First-principles data

We ran DFT (r2SCAN) on the orthorhombic ordered LaP0.2As0.8 (010) surface (space group Immm, orthorhombic) (12.2 Å thick) and found that its surface formation energy is 0.64 J/m2.
We ran MACE-MPA-0 (machine-learned potential) on the tetragonal BiO2Pr2 (101) surface (space group I4/mmm, tetragonal) (3.8 Å thick) and found that its surface formation energy is 0.72 J/m2.
When the tetragonal ScY2Zn (110) surface (space group P4mm, tetragonal) (7.3 Å thick) is calculated with DFT (r2SCAN), the surface formation energy is 1.09 J/m2.
When the rhombohedral AlHRbSb (11-20) surface (space group R3m, rhombohedral) (4.4 Å thick) is calculated with hybrid DFT (HSE06), the surface formation energy is 0.34 J/m2.